Q: What does PBEsol+D3 give for Li3Cu3P2S8 in P1?
A: The calculated smallest direct gap is 2.005 eV.

Q: What does mBJ give for magnesium metagermanate ilmenite (ε_[1-100] = -1.5%, uniaxial)?
A: The hole mass (harmonic mean over directions) is 1.855 m_e.

Task: estimate the SCAN+rVV10 result for Rb3ReH6 in Fm-3m.
Answer: magnetic moment 0.20 μB per atom

Task: estimate the r²SCAN result for ZrIr6Al in P4/mmm.
Answer: volume 14.8 Å³ per atom

Q: What does HISS give for Mg4Sn3 in Immm (at 1 GPa)?
A: The volume is 22.9 Å³ per atom.

Q: What does rev-vdW-DF2 give for Mo2VReTe8 in Imm2 (+2% isotropic strain within the (010) plane)?
A: The mean in-plane stress, positive in tension is 2.758 GPa.

Q: What does r²SCAN give for Ga3P2As in Immm (on the lattice of In3P2As)?
A: The density of states within about 0.2 eV of the Fermi level is 0.617 states/eV per atom.

Q: What does PET-OMAD-S (machine-learned potential) give for famatinite Cu3SbS4 in I-42m (ε_[001] = +1%, uniaxial)?
A: The energy relative to the unstrained cell is 0.216 meV/atom and the uniaxial stress, positive in tension is 0.374 GPa.

Experiment gives WO3 (monoclinic, P21/c) a formation enthalpy of -842.7 kJ/mol (298 K).
Q: What does r²SCAN give for WO3 in P21/c?
A: The formation energy is -2.31 eV per atom.

Task: estimate the MS1 result for TiSn2S6 in R-3 (remark: doubtful: it includes the strain energy of another functional's geometry).
Answer: formation energy -0.66 eV per atom

Q: What does HSEsol give for CrRu2MgZn in Pmmn (+1.5% isotropic strain within the (100) plane)?
A: The calculated band gap is 0.00 eV.

Q: What does SevenNet-0 (machine-learned potential) give for MgTi3Co4 in R-3m?
A: The bulk modulus is 120 GPa.

Q: What does r²SCAN give for Pt3Au8 in C2/m?
A: The mean distance from the Pt site to its 12 nearest neighbours is 2.877 Å.

Q: What does GGA-PBEsol give for RuNi2Pt2Pd in P4/mmm?
A: The density of states within about 0.4 eV of the Fermi level is 1.481 states/eV per atom, the spin polarisation near the Fermi level is -24.71 %, the largest spin moment on one atom is 0.564 μB and the energy relative to the I-4m2 order is 5.183 meV/atom.

Q: What does r²SCAN give for Cu2Co3PtAl2 in Pmmm?
A: The magnetic moment is 0.58 μB per atom.

Task: estimate the MACE-MPA-0 (machine-learned potential) result for LiAlPb2O6 in P-31m.
Answer: volume 11.9 Å³ per atom

Q: What does SevenNet-l3i5 (machine-learned potential) give for Cu2ZnPbSe3Te in Cm?
A: The shear modulus (Hill average) is 11.26 GPa, the Young's modulus (Hill average) is 31.33 GPa, the Poisson's ratio (Hill average) is 0.392, the longitudinal speed of sound in a polycrystal is 3.223 km/s, the transverse speed of sound in a polycrystal is 1.360 km/s and the elastic Debye temperature is 154.4 K.

Task: estimate the r²SCAN result for cubic perovskite BaSiO3 in Pm-3m.
Answer: volume 10.9 Å³ per atom

Q: What does GGA-PBEsol give for LaSi3 in Pm-3m?
A: The formation energy is -0.26 eV per atom.

Q: What does BEEF-vdW give for W4Ru5Al in P4/mmm?
A: The density of states within about 0.2 eV of the Fermi level is 0.899 states/eV per atom.

Q: What does CHGNet 0.3.0 (machine-learned potential) give for AlInBi4Se8 in P2/m (ε_[100] = -1%, uniaxial)?
A: The energy relative to the unstrained cell is 0.165 meV/atom and the uniaxial stress, positive in tension is -0.203 GPa.

Task: estimate the GGA-PBEsol result for Zr2HfPdSi4 in Pm.
Answer: volume 16.6 Å³ per atom

Q: What does r²SCAN give for Ga2TeSe2 in P1?
A: The hole mass (harmonic mean over directions) is 0.366 m_e.

Task: estimate the AM05 result for PbMn4Se2Te3 in I-4m2 (remark: doubtful: it includes the strain energy of another functional's geometry).
Answer: formation energy 0.11 eV per atom